First-principles data

When the TiCoGe(10-10) surface (P63mc, hexagonal) (thickness t = 10.3 Å) is calculated with HSE06, the density of states within about 0.2 eV of the Fermi level is 0.563 states/eV per atom. We ran SCAN+rVV10 on the Pb2CdS3(100) surface (Imm2, orthorhombic) (thickness t = 8.4 Å) and found that its electron affinity is 3.55 eV. We ran r2SCAN+rVV10 on Hg substituting for Bi (site 1 of 2) in GeBi4Te7 (P-3m1) (1 in 12) and found that its lattice constant a is 4.350 Å, its lattice constant c is 24.46 Å, its mean distance from the doped site to its 6 nearest neighbours is 3.428 Å and its change in volume per atom is -0.004 %. When CaAgF4 (I4/mcm, tetragonal) is calculated with AM05 (remark: doubtful: the average over energy may be far from the value at the Fermi level itself, and can even change the other way), the density of states within about 0.4 eV of the Fermi level is 0.441 states/eV per atom. When the (100) surface of HfZr2Cr2N5 (C2/m) (10.4 Å film) is calculated with HSE06, the magnetic moment is 0.61 μB per atom. When YScGe2O7 (C2, monoclinic) is calculated with DD-RSH-CAM, the calculated widest gap near the Fermi level is 7.865 eV and the calculated gap between filled and empty levels is 7.865 eV. When Sn substituting for Ga in LaRu2Ga2B (P4/mmm) (1 in 8) is calculated with TM, the density of states within about 0.4 eV of the Fermi level is 0.354 states/eV per atom. When CdHg2C3N6 (C2/m) is calculated with PBEsol, the highest zone-centre vibration of the computed cell is 1990 cm⁻¹. We ran PBEsol on Sc(Nb) (site 3 of 3) in Nb7Au (P4/mmm, tetragonal) (sublattice concentration 1/28) and found that its density of states within about 0.4 eV of the Fermi level is 0.895 states/eV per atom. We ran PBEsol on Li(Si) in B20 iron monosilicide (sublattice concentration 1/16) (remark: doubtful) and found that its substitution energy is 2.10 eV. When Nb2FePtSn2 (I-42d, tetragonal) is calculated with HSE06, the formation energy is -0.27 eV per atom. We ran r²SCAN on Zr2TaS6 (C2/m) (remark: doubtful: it includes the strain energy of another functional's geometry) and found that its formation energy is -1.58 eV per atom. When neutral V(Cu) (next to 4 Cu, 3 Ga, 3 Sc and 1 Zr) in ScZrCu4Ga2 (P-6m2, hexagonal) (32-atom cell, μi = μi(pure element)) is calculated with MACE-MPA-0 (machine-learned potential), the formation energy is 0.95 eV. When Sc2Au6In (C2/m, monoclinic) is calculated with mBEEF (remark: doubtful: it includes the strain energy of another functional's geometry), the formation energy is -0.68 eV per atom. We ran SevenNet-l3i5 (machine-learned potential) on the Nb5Mo4(110) surface (I4/mmm, tetragonal) (thickness t = 20.4 Å) and found that its surface energy is 2.18 J/m². We ran MACE-MPA-0 (machine-learned potential) on RbCuH2 (Fd-3m) and found that its shear modulus (Hill average) is 20.71 GPa, its Young's modulus (Hill average) is 52.46 GPa, its highest zone-centre vibration of the computed cell is 1492 cm⁻¹, its Poisson's ratio (Hill average) is 0.267, its longitudinal speed of sound in a polycrystal is 4.014 km/s and its transverse speed of sound in a polycrystal is 2.264 km/s. We ran r²SCAN on Bi(Ga) (site 1 of 3) in FeGa (R-3m, rhombohedral) (sublattice concentration 1/13) and found that its lattice constant a is 12.57 Å, its lattice constant c is 7.797 Å, its mean distance from the doped site to its 12 nearest neighbours is 2.664 Å and its change in volume per atom is 2.840 %. When Cd3Zn2S2Te3 (R3m) is calculated with PBEsol (remark: without LO-TO splitting), the highest zone-center phonon is 308 cm⁻¹. When a free-standing 2D crystal of ZrSnSSe3 (Pm, monoclinic) (1 monolayer) is calculated with rev-vdW-DF2 (remark: doubtful), the electron affinity is 5.47 eV. We ran PBEsol on neutral V(N) (next to 2 Ca, 3 Hf and 1 Sc) in CaScHf2N4 (Imma, orthorhombic) (32-atom cell, μi = μi(pure element)) and found that its formation energy is 4.01 eV. We ran PBEsol+DMFT on the Zr2TiC2(010) surface (C2/m, monoclinic) (thickness t = 7.0 Å) and found that its largest lasting moment of a d shell in the paramagnet is 0.098 μB, its largest instantaneous moment of a d shell is 1.550 μB and its mass enhancement of the quasiparticles is 1.047. We ran r²SCAN on the Cs4RbCuSb2(10-10) surface (R-3m, rhombohedral) (thickness t = 9.1 Å) and found that its work function is 1.37 eV. We ran r²SCAN on Au(Ag) (10-fold site) in CaAg6Ga4 (P-6m2, hexagonal) (sublattice concentration 1/18) and found that its substitution energy is -0.59 eV. When a neutral Sn vacancy in Cu2ZnSnSeTe3 (Cm) (32-atom cell) is calculated with mBEEF, the density of states within about 0.4 eV of the Fermi level is 0.454 states/eV per atom. We ran HSE06 on the Pd8ZnIn2(110) surface (C2/m, monoclinic) (thickness t = 11.7 Å) (remark: doubtful: it includes the strain energy of another functional's geometry) and found that its surface energy is 1.42 J/m². In experiments on Na (bcc, Im-3m), the mean surface energy is 0.273 J/m² (polycrystal, ultrasonic measurement). We ran r²SCAN on the (111) surface of Na (Im-3m) (19.3 Å film) and found that its surface energy is 0.28 J/m². When neutral O(i) in SnGe3O8 (C2/m, monoclinic) (calculated in a cell of 36 atoms) is calculated with M11, the calculated widest gap near the Fermi level is 9.753 eV and the calculated gap between filled and empty levels is 9.753 eV. When Ag(In) in YCo2In (Pmma, orthorhombic) (sublattice concentration 1/8) is calculated with r2SCAN+rVV10 (remark: doubtful), the net spin moment of the cell is 26.77 μB. Measurements on ZnP2 (phase not stated) find a formation enthalpy of -24.3 kcal/mol (298 K). When β-zinc diphosphide is calculated with LDA, the formation energy is -0.26 eV per atom. When Sr2CaGa2P4 (P1, triclinic) is calculated with HSE06, the density is 3.670 g/cm³, the mean distance to the nearest neighbour is 2.575 Å, the lattice constant a is 6.584 Å, the lattice constant b is 8.217 Å, the lattice constant c is 8.257 Å and the mean distance from Sr to its 6 nearest neighbours is 3.125 Å. When a sheet of ZrTe (P4/nmm) (2 layers) is calculated with r2SCAN+D3(BJ), the calculated band gap is 0.00 eV. We ran r2SCAN+rVV10 on a free-standing 2D crystal of TlCuSe (P4/nmm, tetragonal) (2 layers thick) and found that its mean distance to the nearest neighbour is 2.723 Å.